Computed values

Compound; Symmetry; Case; Theory; Result
ZrPtSe2Te2; P3m1; +1.5% strain along the [11-20] axis, no transverse cell relaxation; r2SCAN+D3(BJ); lowest zone-centre optic mode frequency (negative when imaginary) 25.68 cm^-1
SrCd2PtPb; I4mm; lattice parameters set to SrMg2PtPb values; BEEF-vdW; DOS near EF (about ±0.2 eV) 0.526 states/eV per atom